Calculated properties

[HSE] TaMoSi, (010) thin film, ~12 Å thick ({100} of the parent tetragonal lattice), outermost Ta replaced by V: calculated E_gap = 0.00 eV
[r²SCAN+rVV10] L12 trinickel aluminide, Cu_Al defect, 1 out of 8: substitutional energy = 2.11 eV